Calculated properties

rhombohedral C2HfTa (#166); TPSS; density of states within about 0.2 eV of the Fermi level 0.226 states/eV per atom
tetragonal PbSi9 (#82), +1.8% shear deformation between [110] and [001]; PBEsol; calculated smallest direct gap 1.009 eV